We ran PBEsol+DMFT on Zn_Li in orthorhombic LiMnO2 (lithium manganese(III) oxide) in Fddd (1 in 8) and found that its max. long-lived d moment (PM state) is 4.789 μB and its max. instantaneous d moment is 4.809 μB. When a (100)-oriented surface of monoclinic VMo4 in C2/m (6.3 Å film) is calculated with MS-PBEl (remark: doubtful: it includes the strain energy of another functional's geometry), the surface energy per unit area is 3.16 J/m2. We ran HSE06 hybrid DFT on the (110) surface of HfZr4C4N in I4/mmm (9.3 Å film) (remark: doubtful: it includes the strain energy of another functional's geometry) and found that its surface energy per unit area is 1.67 J/m2. When monoclinic Sc3SiTe2 in C2/m is calculated with r2SCAN meta-GGA, the DOS within ~0.4 eV of EF is 0.415 states/eV per atom. When Zr2SeS in Pc is calculated with r2SCAN+SOC, the volume per atom is 19.0 A^3/atom. We ran mBJ on monoclinic CsGaO2 in C2/m (remark: doubtful) and found that its electron effective mass m* is 0.43 m_e. When cubic PdAl2 in Fm-3m is calculated with TM, the DOS within ~0.4 eV of EF is 0.402 states/eV per atom. We ran HSE06 hybrid DFT on orthorhombic Rb2MgHF3 in Immm and found that its theoretical Eg^dir is 6.622 eV. We ran HSE06 hybrid DFT on a neutral Cu interstitial in K2AlH5 in P4/mmm (32-atom cell) and found that its largest atomic shift in the host crystal is 0.276 angstrom. We ran DFT (PBEsol) on monoclinic ZnIn2SeS3 in Cm and found that its longitudinal acoustic velocity (polycrystalline average) is 3.930 km s⁻¹, its speed of sound (shear waves, polycrystal) is 2.182 km s⁻¹ and its Debye temperature ΘD from the average sound velocity is 250.2 K. We ran HISS+SOC on the (010) surface of HgGeSe in P21/m (4.0 Å film) and found that its theoretical Eg^dir is 1.856 eV. When Mn substituting for Ga in hexagonal YGaO3 in P63cm (1 in 6) is calculated with r2SCAN meta-GGA, the theoretical widest DOS gap near the Fermi level EF is 2.068 eV and the theoretical E_gap (HOMO-LUMO) is 2.068 eV. We ran r2SCAN meta-GGA on trigonal HfTa3C2 in P-3m1 and found that its heat of formation is -0.73 eV/atom. When H_C (site 1 of 3) in monoclinic Hf3Zr2C3N2 in Cm (1 in 9) is calculated with r2SCAN+SOC, the DOS within ~0.4 eV of EF is 0.215 states/eV per atom. When the (11-20) surface of SnGeSeTe in R3m (8.4 Å film) is calculated with HSEsol, the electron affinity (EA) is 3.99 eV. When a (110) film of Ti4FeNi (about 8 Å thick, with Cr for the outermost Fe) is calculated with DFT (PBEsol), the DOS within ~0.2 eV of EF is 1.211 states/eV per atom.